First-principles data

According to PBE, tetragonal GeSnO4 (space group P-421m) has a formation energy of -1.43 eV/atom.

According to PW91, monoclinic Sn2Ge3SiN8 (space group Cm) (under uniaxial strain of +2.4% in the [001] direction, other dimensions fixed) has a theoretical smallest direct gap of 0.789 eV.

At the PBE level, FeSi-type ruthenium monosilicide shows a bulk modulus of 208 GPa.

According to GW (G0W0 from PBE), GePb2O6 (space group C2) has a theoretical smallest direct gap of 0.548 eV.